First-principles data

InP (F-43m) with Hf replacing 3.12% of the In atoms (6.1×10²⁰ cm⁻³), periodic array of neutral dopants, at the undoped r2SCAN+rVV10 lattice, no spin-orbit coupling / r2SCAN (remark: not checked against measurements; one dopant per cell can't show mixed charge states; dopant states pin the Fermi level, so the carrier count is an estimate) / no. of mobile electrons per dopant atom: 0.12
In-Ga-O in the amorphous phase (In:Ga at. ratio 1:2), O atom (bonded to 3 Ga; 3.55 Å from the defect) at an O vacancy (charge 0; the missing O was bonded to 2 In and 2 Ga; nearest metals Ga at 1.5 Å, In at 1.8 Å, In at 2.2 Å, Ga at 2.5 Å and Ga at 3.7 Å) / r2SCAN (remark: not checked against measurements; a learned potential made the glass; with the core hole its sign may differ) / initial-state O 1s core-level shift (CLS) from the mean O binding energy in the defect-free film: 0.09 eV / defect-induced initial-state shift in the O 1s binding energy of the same atom: 0.08 eV